DFT results

| Formula | Space group | Case | Method | Remark | Result |
|---|---|---|---|---|---|
| ScIrCoSn | #216 | - | HSE06 hybrid DFT | - | computed energy band gap 0.00 eV |
| MoReS$_{3}$Se | #8 | 2D form, 2 layers thick | r²SCAN+D3(BJ) | - | computed energy band gap 0.00 eV |
| Ti$_{5}$NbAl$_{6}$ | #71 | O$_{i}^{0}$, 36 atoms/cell | DFT (PBEsol) | - | electronic density of states near the Fermi level (within about 0.4 eV) 0.741 states/eV per atom |
| RhPt$_{3}$Cu$_{12}$ | #123 | - | PET-MAD-S 1.6 (machine-learned potential) | - | G$_{H}$ 69.86 GPa; isotropic Young's modulus in the Voigt–Reuss–Hill (VRH) scheme 183.8 GPa; C11 220.6 GPa; C12 137.9 GPa; C13 139.1 GPa; C33 218.0 GPa |
| RuNi$_{4}$Ga$_{5}$ | #123 | - | MACE-MPA-0 (machine-learned potential) | - | ΔH$_{f}$ -0.37 eV per atom |
| DyAl | - | (110) thin film, thickness ≈ 10 Å, Lu substituted for the outermost Dy | r2SCAN meta-GGA | - | electron work function 3.63 eV |
| Sr$_{4}$S$_{3}$ | #166 | (10$\bar{1}$1) facet, t$_{film}$ = 7.3 Å | rev-vdW-DF2 | - | computed energy band gap 0.00 eV |
| Fe$_{3}$Co$_{4}$ | #166 | - | DFT-LDA | - | electronic density of states near the Fermi level (within about 0.4 eV) 1.110 states/eV per atom; spin polarization P close to the Fermi level -64.14 %; largest local magnetic moment (spin contribution) 2.607 μ_B |
| Mo$_{2}$S$_{2}$SeTe | - | 2D form | r²SCAN+SOC | doubtful | ionization potential 5.18 eV |
| Mg2Ag2In | P4/mbm | (100) surface, 7.5 Å film | mBEEF | - | electron work function 3.93 eV |
| Ir$_{2}$Ni | #139 | - | HSE06 hybrid DFT | - | electronic density of states near the Fermi level (within about 0.4 eV) 0.623 states/eV per atom |
| spinel CdIn$_{2}$O$_{4}$ | - | Co$_{In}$, 12.5% Co doping | r²SCAN+rVV10 | - | computed largest energy gap near the Fermi level 0.760 eV; computed E$_{gap}$ (HOMO-LUMO) 0.760 eV |